We ran r2SCAN on Ti₄CoSe₈ (No. 12) and found that its lattice parameter a is 11.99 Å, its cell parameter along the b axis is 7.160 Å, its c is 8.595 Å, its theoretical density is 5.510 g/cc, its average nearest-neighbour interatomic distance is 2.539 Å and its conventional unit cell angle β is 133.9 deg. When Sn₃AsO₄F₃ (No. 146) is calculated with HSE06, the lattice parameter a is 12.37 Å, the c is 4.794 Å, the theoretical density is 4.327 g/cc and the average nearest-neighbour interatomic distance is 1.908 Å. We ran r2SCAN on Si5GeSn4 (R3m) and found that its lattice parameter a is 4.190 Å, its c is 51.22 Å, its theoretical density is 4.400 g/cc and its average nearest-neighbour interatomic distance is 2.451 Å. When ilmenite-type ZnSnO₃ (No. 148) (uniaxial [0001] strain of -2%) is calculated with HSE06, the lattice parameter a is 5.324 Å, the c is 13.86 Å, the theoretical density is 6.799 g/cc, the average nearest-neighbour interatomic distance is 2.033 Å, the min. O–1NN distance is 2.033 Å and the longest O–neighbour distance in the first coordination sphere is 2.295 Å. When unstrained ZnSnO3 (ilmenite, R-3) is measured, a = 5.284, c = 14.091 Å (powder X-ray diffraction).